Computed values

- bare W(110) versus amorphous Si3N4 with 4.3 NH2 and 4.3 NH per nm², initial uptake of MoCl5 after the inhibitor 1-hexyne (100 Pa; a layer with a one-molecule gap in each cell wherever it stays), P_prec = 10 Pa: transition-state theory on optB88-vdW//r2SCAN+rVV10 (no better than guessing on published processes) (remark: r2SCAN+rVV10 missed its lab check on sticking probabilities; first steps on ideal surfaces, not a film's selectivity; one patch of a glass that a learned potential made; the limits are for a further step that takes 1 s or no time; the slab has a lower form; this approach missed its lab check on selectivity; uptake on Si3N4 may be too high; uptake on W(110) is rough) lower limit of log10 of the uptake-rate ratio W(110)/Si3N4 at 250 °C -11.1, lower limit of log10 of the uptake-rate ratio W(110)/Si3N4 at 400 °C -12.6, lower limit of log10 of the uptake-rate ratio W(110)/Si3N4 at 550 °C -13.1, log10(uptake rate on W(110) / uptake rate on Si3N4) at 250 °C, upper limit -0.4, log10(uptake rate on W(110) / uptake rate on Si3N4) at 400 °C, upper limit -1.3, log10(uptake rate on W(110) / uptake rate on Si3N4) at 550 °C, upper limit -1.6